Calculated properties

With r2SCAN+rVV10, we obtain for RuNi2Cu (P-6m2) a ΔH_f of 0.1 eV per atom.
Calculations on Al2SrPo4 (I422, no. 97) with rev-vdW-DF2 yield a ΔH_f of -0.6 eV per atom.
Calculations on TiGaO (P4/nmm, no. 129) with r2SCAN yield a ΔH_f of -1.3 eV per atom.
Calculations on AuNa4IBrCl (P2/m, no. 10) with rMS-RPBEl yield a ΔH_f of -1.2 eV per atom.
With PBEsol, we obtain for Sn2MnCr3 (P4mm, no. 99) a ΔH_f of 0.3 eV per atom.
With r2SCAN, we obtain for Au2HgSiSe2Te2 (Fmm2) a ΔH_f of -0.1 eV per atom.
With PBEsol, we obtain for Ru2LaB2 (Fddd, no. 70) a ΔH_f of -0.5 eV per atom.
With HSE06, we obtain for PbAuNi2 (P4/mmm, no. 123) a ΔH_f of 0.1 eV per atom.
With vdW-DF, we obtain for GaAuTiSc (P4mm, no. 99) a ΔH_f of -0.5 eV per atom.
Calculations on GaAuMgSr (R3m, no. 160) with PBEsol yield a ΔH_f of -0.4 eV per atom.
With r2SCAN+rVV10, we obtain for ZnGeSe3 (R-3, no. 148) (remark: doubtful: it includes the strain energy of another functional's geometry) a ΔH_f of -0.3 eV per atom.
With r2SCAN+D3(BJ), we obtain for CuRuTi2 (P4/mmm, no. 123) a ΔH_f of -0.4 eV per atom.